HSE run on MgHg2Zn3Te6 (P3m1, trigonal), -2.4% uniaxial deformation along [0001] finished: average lateral strain = 0.642 %
GGA-PBEsol run on rock-salt MgTe finished: average κ_L at room temperature = 5.638 W/m·K, direction-averaged lattice contribution to the thermal conductivity at room temperature with every element isotopically pure = 5.758 W/m·K
B1WC run on InAlBAs3 (Pmn21, orthorhombic), in the unit cell of InAlBP3 finished: calculated minimum direct band gap = 0.883 eV
r²SCAN run on φ-AgIn2 (I4/mcm, tetragonal), biaxially strained by -4.5% in the (110) plane finished: a-axis lattice constant = 6.897 Å, lattice parameter c = 5.478 Å, crystallographic density D_x = 8.646 g/cm³, mean distance to the closest neighbouring atom = 2.861 Å, shortest center-to-vertex distance in the Ag coordination polyhedron = 2.739 Å, maximum first-shell bond length around silver = 3.018 Å; vs lab value: unstrained AgIn2 (CuAl2 type, I4/mcm): a = 6.883, c = 5.615 Å